Crystal  Symmetry  Case  Theory  Cutoff frequency for 50% of the phonon heat transport in 100 nm grains [1/cm]  Cutoff frequency for 90% of the phonon heat transport in 100 nm grains [1/cm]
Mg2FeAsO6  R3  at 300 K  r2SCAN+U  122  246
Ca$_{2}$RhNbO$_{6}$  No. 14  300 K  r2SCAN  95  276
LiNbO3-type NiTiO$_{3}$  -  300 K  r2SCAN+U  126  264
Ba$_{4}$Ir$_{3}$TaO$_{12}$  No. 166  300 K  r2SCAN  76  274
W$_{3}$MoSe$_{6}$S$_{2}$  No. 156  600 K  r2SCAN+rVV10  90  135
Ba$_{2}$MnHfO$_{6}$  No. 225  600 K  r2SCAN+U  90  329
Ca6TiO8  Fm-3m  at 600 K  r2SCAN  103  265
K$_{2}$LiTiAs$_{2}$  No. 72  300 K  r2SCAN+rVV10  63  133
defect chalcopyrite HgAl$_{2}$Se$_{4}$  -  600 K  r2SCAN  31  102
Ca2ZnSb2  Ibam  at 300 K  r2SCAN+rVV10  43  137
La$_{6}$CrGe$_{2}$S$_{14}$  No. 1  600 K  r2SCAN  36  83
Ba$_{4}$AlSbO$_{8}$  No. 65  600 K  r2SCAN  61  360
CaZnO$_{2}$  No. 62  300 K  r2SCAN  146  305
ZrFeRhAl  F-43m  at 300 K  r2SCAN  121  225
Ga-1212 (Sr$_{2}$YCu$_{2}$GaO$_{7}$)  -  300 K  r2SCAN  82  423
MnPF  P-1  at 300 K  r2SCAN  66  156